We ran DFT (LDA) on PbSnSe<sub>2</sub> [P2<sub>1</sub>/m, monoclinic] and found that its computed smallest valence-to-conduction band gap at the same k-point is 0.485 eV.
We ran rev-vdW-DF2 on WSSe [Pm] and found that its atomic volume is 19.3 Å^3/atom.
When NpAsTe [P4/nmm] (+1% uniaxial strain along [001]) is calculated with DFT-r2SCAN, the net magnetic moment μ is 1.19 μB/atom.
We ran DFT-r2SCAN on Si4Ge3Sn [Cmm2] and found that its formation energy from the elements is 0.07 eV/atom.
When CoNiAgCu [Pmm2, orthorhombic] (+1% strain along [001], no Poisson relaxation) is calculated with DFT (LDA), the density of states N(E) averaged over approximately E<sub>F</sub> ± 0.2 eV is 1.151 states/eV per atom, the mean Fermi velocity ⟨v<sub>F</sub>⟩ is 2.365 10⁵ m/s, the spin polarization near the Fermi level is -64.58 %, the maximum spin magnetic moment on a single atom is 1.559 μB, the magnetocrystalline anisotropy per atom (positive favours an easy axis over an easy plane) is 0.068 meV per atom and the magnetocrystalline anisotropy energy density (positive for an easy axis) is 0.908 MJ/m³.
We ran WC on CsMnC<sub>3</sub>N<sub>3</sub> [Fm-3m, cubic] (uniaxial [111] strain of -1.5%) and found that its density of states N(E) averaged over approximately E<sub>F</sub> ± 0.4 eV is 0.226 states/eV per atom, its spin polarization near the Fermi level is -92.71 % and its maximum spin magnetic moment on a single atom is 1.399 μB.
We ran DFT-PBEsol on CrRh<sub>2</sub>Te<sub>4</sub> [C2/m, monoclinic] and found that its density of states N(E) averaged over approximately E<sub>F</sub> ± 0.2 eV is 0.663 states/eV per atom, its spin polarization near the Fermi level is 0.72 % and its maximum spin magnetic moment on a single atom is 2.826 μB.
When CaCoAgSi2 [I-4m2] is calculated with PBEsol+DMFT, the maximum dynamically screened moment of a d shell in the paramagnetic state is 0.601 μB, the largest instantaneous d-shell magnetic moment is 1.485 μB and the mass enhancement m*/m is 1.724.
When WMn<sub>2</sub>Ge [P4/mmm, tetragonal] (biaxially strained by +1.5% in the (001) plane) is calculated with DFT-r2SCAN, the computed E<sub>gap</sub> is 0.00 eV.
When rocksalt yttrium mononitride (biaxially strained by -1% in the (111) plane) is calculated with WC, the strain energy E<sub>s</sub> is 3.587 meV per atom and the average of the two in-plane principal stresses (tension taken as positive) is -3.973 GPa.
When CdHgTe2 [P4/mmm] is calculated with HSE03, the computed E<sub>gap</sub> is 0.00 eV.
We ran PET-MAD-S 1.6 (machine-learned potential) on Ta<sub>2</sub>TiGe<sub>3</sub>C<sub>6</sub> [P3m1, trigonal] and found that its lowest Γ-point phonon frequency excluding acoustic modes (imaginary reported as negative) is 54.01 cm-1.